Calculations on WOF<sub>4</sub> on Si-terminated tetragonal WSi<sub>2</sub>(112) with 7.2 preadsorbed H atoms per nm² (surface cell area 1.24 nm²) with rev-vdW-DF2 (remark: this method missed its lab check on clean surfaces) yield an adsorption energy (negative if bound) of -0.49 eV.
Calculations on an O atom (bonded to 2 In and 2 Zn; to 1 In and 2 Zn without the defect; 3.90 Å from the defect) at an O vacancy holding two H (charge +2; as one H on metal and a hydroxyl; the missing O was bonded to 1 In and 3 Zn; nearest metals In at 1.9 Å, Zn at 2.2 Å, Zn at 2.2 Å, Zn at 2.3 Å and In at 3.3 Å) in amorphous indium zinc oxide with an atomic In:Zn ratio of 1:3 with DFT (r2SCAN) (remark: not checked against measurements; a learned potential made the glass; without the cell's charged background, about 0.2 eV higher per unit of positive charge; with the core hole its sign may differ) yield an initial-state O 1s binding-energy shift (relative to its element's mean in the defect-free film) of -0.32 eV and an initial-state O 1s binding-energy shift (relative to the same atom without the defect) of 0.00 eV.
With hybrid DFT (HSE06), we obtain for a Cu<sub>La</sub> center in A-lanthanum oxide (spin state with total moment 2 μB for defect charge +2 and 1 μB for defect charge +1) (remark: it has rearranged away from the named sites; the same atoms are lower as another defect; the host also self-traps holes; from an extrapolated curve; such barriers missed their lab check, and real ones can be far lower) a classical capture barrier from the configuration-coordinate curves (hole capture at charge +1) of 0.06 eV and a Marcus capture barrier (hole capture at charge +1) of 0.06 eV.
Calculations on the reaction OH(surface) + 1/2 Br2(g) → Br(surface) + 1/2 O2(g) + 1/2 H2(g) on partially Br-exchanged GaN(10-10) (4.1 OH per nm² replaced by Br), originally with one OH on each top Ga and one H on each top N (0.99 nm² surface cell) with HSE06//r2SCAN+rVV10 (remark: not checked against measurements) yield a mean reaction energy (from zero up to this coverage) of 1.57 eV.
With LAK on r2SCAN geometries, we obtain for AlN (P63mc) with Si on 2.78% of the Al sites (1.3×10²¹ cm⁻³) (periodic array of neutral dopants, at the undoped r2SCAN lattice, site symmetry m, no spin-orbit coupling) (remark: not checked against measurements; another form is close in energy, and other methods may prefer it) a band velocity relative to the undoped band's (corrected for the array's band folding, conduction band, at the level that one electron per dopant would reach) of 0.96, a spectral weight kept by the unfolded band (conduction band, at the level that one electron per dopant would reach) of 87 %, a share of the band on Si (conduction band, at the level that one electron per dopant would reach) of 6.0 % and a share of the band on the replaced atom before doping (conduction band, at the level that one electron per dopant would reach) of 1.9 %.
Calculations on niobium nitride (NbN) (Fm-3m) (triaxial tension, σ<sub>1</sub> = σ<sub>2</sub> = σ<sub>3</sub>) with RPBE (remark: not checked against measurements; in r2SCAN the structure is unstable, or nearly so, even before it's strained; earlier instabilities weren't tested) yield an ideal hydrostatic tensile strength (first peak of the true stress) of 47.2 GPa and an engineering mean linear strain at the peak stress of 16 %.
Calculations on an In atom (bonded to 5 O; 3.31 Å from the defect) at interstitial H (charge +1; as a hydroxyl; nearest metals In at 2.3 Å, In at 2.6 Å, In at 2.7 Å, In at 2.9 Å and In at 3.3 Å) in a-InGaZnO (In:Ga:Zn = 3:1:1) with DFT (r2SCAN) (remark: not checked against measurements; a learned potential made the glass; includes a lasting rearrangement of the glass; without the cell's charged background, about 0.2 eV higher per unit of positive charge; with the core hole its sign may differ) yield an initial-state In 1s binding-energy shift (relative to its element's mean in the defect-free film) of 0.12 eV and an initial-state In 1s binding-energy shift (relative to the same atom without the defect) of -0.20 eV.
With hybrid DFT (HSE06), we obtain for Si-site Hf near the boundary between SiO<sub>2</sub> and polar-face 4H-SiC (2.5 Å into the amorphous SiO2 from interface 2, the C face, (000-1), of 4H-SiC against SiO2, at a site bonded to 1 C + 3 O) (remark: one site in one model; one charge is only metastable; includes a wider rearrangement of the stack; its rebonding leaves an atom further out short of a bond; this method missed its lab check) a transition level above valence band of 4H-SiC (+2/+1) of -0.04 eV, a transition level below conduction band of 4H-SiC (+2/+1) of 3.17 eV, a transition level above valence band of amorphous SiO2 (+2/+1) of 2.22 eV and a transition level below conduction band of amorphous SiO2 (+2/+1) of 5.25 eV.
Calculations on Hf at the (10-12)[1-210] symmetric tilt grain boundary in hcp Ru (substituting on the most open Ru site, one solute atom per 0.69 nm²) with DFT (r2SCAN) (remark: this method missed its lab check) yield a segregation energy from a substitutional site in bulk Ru (negative if bound) of -0.87 eV.
With RPBE-D3//r2SCAN+rVV10, we obtain for O<sub>2</sub> on (2×2)-reconstructed GaAs(100) terminated in As–S bonded pairs (coverage 0.78 per nm², reacted: split into 2 × O (on As and Ga), 1 O-O bond opened) (remark: not checked against measurements; other products may be lower) a reactive adsorption energy from the gas (negative if exothermic) of -3.01 eV.
Calculations on CF adsorbate on a hydroxylated TiO<sub>2</sub>(001) anatase surface with a terminal OH coverage of 4.7 per nm² (associative (non-dissociative) adsorption at 0.78 nm⁻²) with r2SCAN+rVV10 (remark: not checked against measurements; a self-trapped state could be lower; the gap nearly closes, so it's sensitive to the cell and method; the real surface's reconstruction is left out; at best metastable, as a reacted form is lower in r2SCAN+rVV10; a bond of the surface opens) yield an adsorption energy (negative if bound) of -3.22 eV.
With DD-r2SCAN, we obtain for the (V<sub>In</sub>–Ga<sub>In</sub>) defect complex in bixbyite indium oxide (on In bonded to 6 O at 2.19 Å on average and In bonded to 6 O at 2.19 Å on average, magnetization 0 μB per cell at charge -1 and 1 μB per cell at charge -2, not the lowest-energy form at charge -1) (remark: a lower electronic state was found; one charge is never the lowest (negative U); one vibration describes it poorly; from an extrapolated curve; such barriers missed their lab check, and real ones can be far lower) a Marcus capture barrier (electron capture at charge -1) of 0.44 eV.
With transition-state theory on r2SCAN+rVV10, we obtain for the reaction H2O(g) → OH* + H* (dissociative adsorption; OH goes to the Sn atom and H to the Ge atom) at the two atoms of one dimer (bare Ge and bare Sn) on otherwise H-covered Ge(001)-2×1 (2.56 nm² cell) (remark: this method missed its lab check on barriers) a log10 of the rate of crossing the barrier in s⁻¹ (from the gas at 1 Torr, per free site, 300 °C) of 0.0, a log10 of the rate of crossing the barrier in s⁻¹ (from the gas at 1 Torr, per free site, 400 °C) of 0.4, a log10 of the rate of crossing the barrier in s⁻¹ (from the gas at 1 Torr, per free site, 500 °C) of 0.7, a log10 of the rate constant of crossing the barrier in s⁻¹ (from the adsorbed state, 300 °C) of 5.1, a log10 of the rate constant of crossing the barrier in s⁻¹ (from the adsorbed state, 400 °C) of 6.1 and a log10 of the rate constant of crossing the barrier in s⁻¹ (from the adsorbed state, 500 °C) of 6.8.
With r2SCAN+rVV10, we obtain for the etch step (*O)3Si(OH) + HF(g) + NH3(g) → (*O)2SiF(OH) + *OH + NH3(g) (HF breaking the Si-O back bond, with NH3 as the proton's relay) on hydroxylated (101) surface of α-cristobalite SiO<sub>2</sub> with 4.9 single silanol groups nm⁻² (1.63 nm² surface cell) (remark: a proton is already shared or passed in the adsorbed state; other bonds change too) a zero-point correction to the co-adsorption energy of both molecules before reaction of 0.27 eV.
Calculations on Zn on Si's site next to interstitial Na in diamond cubic Si (Fd-3m) (charge 0, spin 1/2, about Cs symmetry, nucleus: Si with 4 Si at 2.35 to 2.36 Å, 3.75 Å from the atom with the most spin, mean of 2 alike) with hybrid DFT (HSE06) (remark: probably depends on the cell's size) yield a net spin on the atom (in its Voronoi cell) of 0.035 electrons, a net s spin on the atom (in its PAW sphere) of 0.002 electrons, a net p spin on the atom (in its PAW sphere) of 0.015 electrons and a net d spin on the atom (in its PAW sphere) of 0.001 electrons.
With LAK ΔSCF on r2SCAN geometries, we obtain for a metal with a share of the trapped electrons at an O vacancy (charge 0) in amorphous indium gallium oxide with an atomic In:Ga ratio of 3:1 (remark: not checked against measurements; a learned potential made the glass; some sites may ionize in a larger cell; some sites aren't minima in HSE06) a core-level Ga 2p binding-energy shift (relative to its element's mean in the defect-free film, mean over 14 sites where that is Ga) of -0.52 eV, a core-level Ga 2p binding-energy shift (relative to its element's mean in the defect-free film, lowest of 14 sites where that is Ga) of -1.33 eV, a core-level Ga 2p binding-energy shift (relative to its element's mean in the defect-free film, highest of 14 sites where that is Ga) of -0.12 eV and a scatter (1σ) of the core-level Ga 2p binding-energy shift (over 14 sites where that is Ga) of 0.33 eV.